With r²SCAN on r²SCAN+rVV10 geometries, we obtain for the reaction Si-O + HCl → Si-Cl + H-O of one molecule with one Si-O bond in a-SiO₂ (for cleavage of one 1.63 Å bond selected for a low transition-state energy, where the attacked Si has 4 O neighbors and the departing O has 2 Si neighbors, with an Si–O–Si angle of 122°) (remark: barely checked against measurements; a learned potential made the glass; probably about 0.2 eV too low, to judge by coupled cluster on molecules; the highest of 2 saddles) a TS energy (relative to the isolated molecule and bare glass) of 0.97 eV and a barrier height from the molecule's lowest-energy configuration adjacent to the bond of 1.20 eV.